compound & symmetry & system & method & remark & result \\
\hline
RhF3 & #167 & (11-23)-oriented surface & r2SCAN meta-GGA & - & surface energy 1.41 J m-2 \\
V2W3O14 & #59 & - & G0W0@r2SCAN & - & computed E_g (G0W0) 2.16 eV \\
BeAl2SiAs4 & #82 & - & r2SCAN meta-GGA & - & calculated density 3.89 g/cc; energy above the convex hull of competing phases 16 meV/atom; energy of cohesion 3.83 eV/atom \\
NbSiAs & #129 & - & r2SCAN meta-GGA & - & bulk modulus 160 GPa \\
LaB3O6 & R-3c & (01-18) surface & r2SCAN+rVV10 & perhaps lowered by a distortion & surface energy 0.48 J m-2 \\
PbZn11Te8Se4 & #1 & - & r2SCAN+rVV10 & - & V/N 27.1 Å^3/atom \\
AgNbO3 & R-3 & - & r2SCAN+rVV10 & - & shear elastic modulus 21 GPa; modulus of elasticity 59 GPa \\
LiMg6Zn3Be3ScS14 & Pm & - & HSE06 hybrid DFT & - & computed energy band gap 2.98 eV \\
K2LaSb3O10 & #34 & - & r2SCAN meta-GGA & - & bulk modulus 107 GPa \\
Sr3Nb6F20 & #165 & - & r2SCAN meta-GGA & - & calculated density 4.31 g/cc; energy above the convex hull of competing phases 29 meV/atom; energy of cohesion 5.45 eV/atom \\
La4Ga6O15 & Ima2 & - & r2SCAN meta-GGA & - & ΔE_f -2.78 eV/atom \\
TaSb3O8 & #7 & - & r2SCAN meta-GGA & - & calculated density 6.99 g/cc; energy above the convex hull of competing phases -1 meV/atom; energy of cohesion 5.12 eV/atom \\